Mo4Ag (space group Fmmm), (010) surface, 6.6 Å film by DFT-PBE => density of states within about 0.2 eV of the Fermi level 0.936 states/eV per atom
L12 AlFe3 (space group Pm-3m), (111) surface, 8.3 Å film by DFT (LDA) => density of states within about 0.2 eV of the Fermi level 0.875 states/eV per atom, spin polarisation near the Fermi level -51.34 %, largest spin moment on one atom 2.508 μB
Nb4N5 (space group I4/m) by DFT-PBE => density of states within about 0.2 eV of the Fermi level 0.214 states/eV per atom
NbRu3Al2(010) surface (space group Cmmm), 12.7 Å thick by DFT-PBEsol => density of states within about 0.2 eV of the Fermi level 0.460 states/eV per atom